{"formula": "Ni5Co6", "sg": "C2/m, monoclinic", "xc": "PBEsol+DMFT", "largest long-lived d-shell local moment in the paramagnetic state [μB]": 0.964, "largest equal-time local magnetic moment of any d shell [μB]": 1.655, "mass enhancement m*/m": 2.349}
{"formula": "MnReAl", "sg": "I4mm, tetragonal", "xc": "PBEsol+DMFT", "largest long-lived d-shell local moment in the paramagnetic state [μB]": 0.252, "largest equal-time local magnetic moment of any d shell [μB]": 1.932, "mass enhancement m*/m": 1.254}
{"formula": "WCr2", "sg": "I4/mmm", "case": "(001) surface, 17.6 Å film", "xc": "PBEsol+DMFT", "largest long-lived d-shell local moment in the paramagnetic state [μB]": 1.882, "largest equal-time local magnetic moment of any d shell [μB]": 2.733, "mass enhancement m*/m": 2.392}
{"formula": "MnPd6In", "sg": "P4/mmm, tetragonal", "case": "Tl at the In position, 1/4 substitution", "xc": "PBEsol+DMFT", "largest long-lived d-shell local moment in the paramagnetic state [μB]": 4.100, "largest equal-time local magnetic moment of any d shell [μB]": 4.182}
{"formula": "LaRhGa4SiGe", "sg": "P4mm, tetragonal", "xc": "PBEsol+DMFT", "largest long-lived d-shell local moment in the paramagnetic state [μB]": 0.000, "largest equal-time local magnetic moment of any d shell [μB]": 1.140, "mass enhancement m*/m": 1.008}
{"formula": "FeCo3Ni8", "sg": "P-31m, trigonal", "xc": "PBEsol+DMFT", "largest long-lived d-shell local moment in the paramagnetic state [μB]": 2.481, "largest equal-time local magnetic moment of any d shell [μB]": 2.726}
{"formula": "ErPd2In", "sg": "Fm-3m, cubic", "case": "neutral antisite In on the Er sublattice, supercell size: 32 atoms", "xc": "PBEsol+DMFT", "largest long-lived d-shell local moment in the paramagnetic state [μB]": 0.000, "largest equal-time local magnetic moment of any d shell [μB]": 0.729}
{"formula": "Mg2PbMnO6", "sg": "R3, rhombohedral", "xc": "PBEsol+DMFT", "largest long-lived d-shell local moment in the paramagnetic state [μB]": 2.977, "largest equal-time local magnetic moment of any d shell [μB]": 3.184}